At the DFT-PBEsol level, ordered Sn₀.₅Si₀.₅O₂ (Cmmm) shows a lowest zone-centre optic mode frequency (negative when imaginary) of 135.0 cm⁻¹, a mean phonon thermal conductivity κ_ph at a temperature of 300 K of 30.73 W m⁻¹ K⁻¹ and a direction-averaged lattice contribution to the thermal conductivity at 300 K with every element isotopically pure of 32.02 W m⁻¹ K⁻¹.
At the DFT-PBEsol level, Rh₃AgGa₂ intermetallic (P2/m) (remark: doubtful: it relaxed to a cell whose proportions differ from the given one's by over 8%) shows a lowest zone-centre optic mode frequency (negative when imaginary) of 43.24 cm⁻¹.